{"formula": "Ca4Ni3C5", "sg": "#12", "xc": "r2SCAN+SOC", "remark": "The undoped crystal's own electrons and holes change the coefficient by 10 μV/K or more up to 10²¹ per cm³ at 300 K, up to 10²¹ at 600 K and up to 10²¹ at 900 K, and the second set's often at heavier doping and lower temperature too. Those values, of which some even have their sign reversed, hang on the overlap, and on giving electrons and holes the same relaxation time. r2SCAN can close a real gap. HSE06 gives these bands no gap", "intrinsic σ/τ along the most conductive axis at 300 K [×10¹⁸ per Ω m s]": 94, "intrinsic σ/τ along the most conductive axis at 600 K [×10¹⁸ per Ω m s]": 93, "intrinsic σ/τ along the most conductive axis at 900 K [×10¹⁸ per Ω m s]": 93, "undoped electrical conductivity over relaxation time along the second principal axis at 300 K [×10¹⁸ per Ω m s]": 50, "undoped electrical conductivity over relaxation time along the second principal axis at 600 K [×10¹⁸ per Ω m s]": 51, "undoped electrical conductivity over relaxation time along the second principal axis at 900 K [×10¹⁸ per Ω m s]": 53}
{"formula": "Ba2RhTeO6", "sg": "#166", "xc": "r2SCAN+SOC", "remark": "The undoped crystal's own electrons and holes change the coefficient by 10 μV/K or more up to 10¹⁸ per cm³ at 900 K, and the second set's often at heavier doping and lower temperature too. Those values hang on the gap, and on giving electrons and holes the same relaxation time. r2SCAN usually makes a gap too narrow. HSE06 gives these bands a gap of 1.47 eV", "ratio of a-axis electrical conductivity to relaxation time at 600 K without doping [×10¹⁸ per Ω m s]": 0.0042, "ratio of a-axis electrical conductivity to relaxation time at 900 K without doping [×10¹⁸ per Ω m s]": 0.11, "c-axis electrical conductivity per relaxation time σ/τ of the undoped material at 600 K [×10¹⁸ per Ω m s]": 0.00080, "c-axis electrical conductivity per relaxation time σ/τ of the undoped material at 900 K [×10¹⁸ per Ω m s]": 0.015}
{"formula": "Nb3B2", "sg": "#127", "xc": "r2SCAN+SOC", "remark": "The undoped crystal's own electrons and holes change the coefficient by 10 μV/K or more up to 10²¹ per cm³ at 300 K, up to 10²¹ at 600 K and up to 10²¹ at 900 K, and the second set's often at heavier doping and lower temperature too. Those values hang on the overlap, and on giving electrons and holes the same relaxation time. r2SCAN can close a real gap", "intrinsic electrical conductivity divided by the relaxation time at 300 K [×10¹⁸ per Ω m s]": 420, "intrinsic electrical conductivity divided by the relaxation time at 600 K [×10¹⁸ per Ω m s]": 420, "intrinsic electrical conductivity divided by the relaxation time at 900 K [×10¹⁸ per Ω m s]": 420}
{"formula": "Nb3S5", "sg": "#1", "xc": "HSE06+SOC", "intrinsic electrical conductivity divided by the relaxation time at 300 K [×10¹⁸ per Ω m s]": 4.8, "intrinsic electrical conductivity divided by the relaxation time at 600 K [×10¹⁸ per Ω m s]": 7.6, "intrinsic electrical conductivity divided by the relaxation time at 900 K [×10¹⁸ per Ω m s]": 11}